DFT results

## C26H24Cl6Ga2P2 (P-1)
HSE06 results
computed minimum direct band gap: 4.88 eV
computed band gap with SOC: 4.84 eV